1. trigonal Sn2GeS3Se3 [#156], neutral native tin interstitial, simulation box of 36 atoms: r2SCAN+D3(BJ) largest host-atom relaxation distance 3.288 Å
2. triclinic ordered GeS0.375Se0.625 [#1], neutral interstitial oxygen, simulation box of 32 atoms: r2SCAN+rVV10 largest host-atom relaxation distance 0.630 Å